At the SevenNet-0 (machine-learned potential) level, Zn2GeO4 (zinc germanate) in I-42d shows a formation enthalpy of -1.59 eV per atom.
At the SG4 level, substitutional Cd on the Pd site (next to 4 Hf and 8 Pd) in ScHfPd6 in P4/mmm (1 in 24) (remark: doubtful: the average over energy may be far from the value at the Fermi level itself, and can even change the other way) shows an average DOS within approximately ±0.4 eV of the Fermi level of 0.187 states/eV per atom.